Task: estimate the DFT-PBEsol result for a neutral In vacancy defect (Vac_In) in Sc3CoIn2 (space group P4/mmm) (24-atom supercell, referenced to the pure elements).
Answer: formation energy 2.21 eV

Task: estimate the PET-OMat-S (machine-learned potential) result for a neutral Mo-on-Co antisite in TaMoRh3Co3 (space group P-6m2) (24-atom cell, from the pure elements).
Answer: formation energy 0.71 eV

Q: What does MACE-MPA-0 (machine-learned potential) give for a neutral O interstitial in Sr2BiNbO6 (space group R3) (30-atom cell, from the pure elements)?
A: The formation energy is 0.37 eV.

Task: estimate the PBEsol+D3 result for a neutral Ga-on-Tl antisite in Li2TlGaSe4 (space group I-4) (64-atom cell, from the pure elements) (remark: doubtful: it includes the strain energy of another functional's geometry).
Answer: formation energy -0.91 eV

Task: estimate the MACE-MPA-0 (machine-learned potential) result for a neutral Yb vacancy in YbIr2 (space group Fd-3m) (24-atom cell, Yb-rich).
Answer: formation energy 3.81 eV

Task: estimate the mBEEF result for a neutral Bi vacancy defect (Vac_Bi) in BaCuBi (space group P-6m2) (24-atom supercell, referenced to the pure elements) (remark: doubtful: it includes the strain energy of another functional's geometry).
Answer: formation energy 3.17 eV

Task: estimate the PET-OMat-S (machine-learned potential) result for neutral Te on the Pd site (Te_Pd) in Pd2Te3 (space group R-3m) (35-atom supercell, Te-rich conditions).
Answer: formation energy 0.08 eV

Q: What does DFT-PBEsol give for neutral vanadium on the Ir site in V6IrAl (space group Pm-3) (32-atom supercell, referenced to the pure elements)?
A: The formation energy is 2.02 eV.

Task: estimate the DFT (r2SCAN) result for a neutral Ag vacancy in Au3Ag2 (space group P4/m) (30-atom cell, Au-rich).
Answer: formation energy 0.55 eV

Q: What does MS-PBEl give for a neutral Al vacancy defect (Vac_Al) in Ba2Al (space group I4/mmm) (27-atom supercell, Al-rich conditions) (remark: doubtful: it includes the strain energy of another functional's geometry)?
A: The formation energy is 0.32 eV.

Task: estimate the PET-OMat-S (machine-learned potential) result for a neutral Cu vacancy defect (Vac_Cu) (10-fold site) in MgCuAs (space group P3m1) (54-atom supercell, referenced to the pure elements).
Answer: formation energy -0.11 eV

Task: estimate the DFT (r2SCAN) result for a neutral Kr interstitial in Y2PtPd5 (space group Pbam) (32-atom cell, from the pure elements) (remark: doubtful: it includes the strain energy of another functional's geometry).
Answer: formation energy 9.46 eV

Q: What does r2SCAN-L give for a neutral Zn vacancy defect (Vac_Zn) (12-fold site) in Mg2Ir3Zn3 (space group Amm2) (24-atom supercell, referenced to the pure elements) (remark: doubtful: it includes the strain energy of another functional's geometry)?
A: The formation energy is 2.38 eV.

Task: estimate the DFT (LDA) result for a neutral Sr self-interstitial (Sr_i) in SrCa8Pd6 (space group R-3) (30-atom supercell, referenced to the pure elements) (remark: doubtful: it includes the strain energy of another functional's geometry).
Answer: formation energy -0.55 eV

Q: What does DFT-PBEsol give for a neutral N vacancy defect (Vac_N) (next to 6 Sc) in YSc4AlN6 (space group Pm) (24-atom supercell, referenced to the pure elements) (remark: doubtful: it relaxed to a cell whose proportions differ from the given one's by over 8%)?
A: The formation energy is 3.82 eV.

Q: What does r2SCAN+D3(BJ)-ATM give for a neutral Zr vacancy defect (Vac_Zr) (16-fold site) in Zr4SiC2 (space group P2_1/m) (28-atom supercell, referenced to the pure elements)?
A: The formation energy is 4.41 eV.

Task: estimate the DFT (r2SCAN) result for neutral Bi on the In site (Bi_In) in MgIn2Bi (space group P4/mmm) (32-atom supercell, referenced to the pure elements) (remark: doubtful).
Answer: formation energy 0.19 eV

Q: What does DFT (r2SCAN) give for a neutral Zn vacancy defect (Vac_Zn) in ordered Mg0.75Zn0.25O (space group Imm2) (32-atom supercell, referenced to the pure elements)?
A: The formation energy is 5.83 eV.

Q: What does DFT (r2SCAN) give for a neutral In self-interstitial (In_i) in Hf6PtIn2 (space group P-62m) (27-atom supercell, referenced to the pure elements)?
A: The formation energy is 3.60 eV.

Q: What does DFT-PBEsol give for a neutral Si vacancy (next to 3 Ge and 1 Sn) in Sn2SiGe2 (space group P1) (30-atom cell, from the pure elements)?
A: The formation energy is 0.63 eV.

Q: What does rMS-RPBEl give for a neutral Cl vacancy defect (Vac_Cl) (site 4 of 6) in SbBrCl3 (space group P1) (30-atom supercell, referenced to the pure elements) (remark: doubtful: it includes the strain energy of another functional's geometry)?
A: The formation energy is 0.76 eV.

Task: estimate the DFT (r2SCAN) result for a neutral Cu vacancy (7-fold site) in AgCu8Se6 (space group R-3) (30-atom cell, from the pure elements).
Answer: formation energy 0.06 eV

Task: estimate the optB88-vdW result for a neutral vanadium vacancy defect (Va_V) (next to 6 N) in Ti3V2CN4 (space group I4mm) (50-atom supercell, referenced to the pure elements) (remark: doubtful: it includes the strain energy of another functional's geometry).
Answer: formation energy 1.44 eV

Task: estimate the DFT (r2SCAN) result for a neutral Mg-on-Y antisite in MgY2AlN (space group P4/mmm) (40-atom cell, from the pure elements).
Answer: formation energy 1.61 eV

Task: estimate the DFT (r2SCAN) result for a neutral O vacancy defect (Vac_O) (next to 1 Ga and 1 Si) in CuGaSiO4 (space group I2_12_12_1) (28-atom supercell, referenced to the pure elements).
Answer: formation energy 3.95 eV

Task: estimate the DFT (r2SCAN) result for a neutral Co vacancy defect (Vac_Co) in TiFeCoGa (space group F-43m) (32-atom supercell, referenced to the pure elements).
Answer: formation energy 2.11 eV

Q: What does DFT-PBEsol give for a neutral Al vacancy (site 1 of 2) in In3AlAs4 (space group Pm) (32-atom cell, from the pure elements) (remark: doubtful)?
A: The formation energy is 3.39 eV.

Task: estimate the r2SCAN+rVV10 result for a neutral Ti vacancy defect (Vac_Ti) in TiFePd4 (space group Cmmm) (36-atom supercell, referenced to the pure elements) (remark: doubtful: it includes the strain energy of another functional's geometry).
Answer: formation energy 3.33 eV

Task: estimate the DFT-PBEsol result for a neutral Ba vacancy defect (Vac_Ba) in Ba2SrAg6 (space group P-31m) (27-atom supercell, referenced to the pure elements).
Answer: formation energy 2.74 eV

Q: What does PET-OMAD-S (machine-learned potential) give for a neutral C vacancy defect (Vac_C) in Ca2Ni2GaC (space group Immm) (24-atom supercell, referenced to the pure elements)?
A: The formation energy is 0.74 eV.

Q: What does MACE-MPA-0 (machine-learned potential) give for a neutral O vacancy defect (Vac_O) in Ba2ZnO2Cl2 (space group C2/m) (28-atom supercell, referenced to the pure elements)?
A: The formation energy is 4.42 eV.

Q: What does MACE-MPA-0 (machine-learned potential) give for a neutral Si vacancy defect (Vac_Si) (5-fold site) in UCu2Si2 (space group P4/nmm) (30-atom supercell, referenced to the pure elements)?
A: The formation energy is 1.92 eV.